First-principles data

[r2SCAN+rVV10] AgHg₂AlTe₄ in I4̄2m, face: (0 0 1), rich: Te: surface energy of the most stable (001) termination in the Te-rich limit = 0.24 J/m2
[r2SCAN+rVV10] LiZnSb (lithium zinc antimonide) in P6₃mc, (101̄0) surface (remark: perhaps lowered by a distortion): surface energy γ = 0.65 J/m2
[r²SCAN] TaNb₈ in I4/mmm, Rh in dilute solid solution: solution energy of Rh = -1.42 eV, solution energy of Rh referenced to its chemical potential at saturation = 0.19 eV, volume change per Rh solute atom = -5.8 Å3
[r²SCAN] ThFeAl₄ in Pmma: density = 6.18 g cm⁻³, ΔE vs. competing phases = 25 meV per atom, cohesive energy = 4.53 eV/atom, N(EF) = 0.22 per eV per atom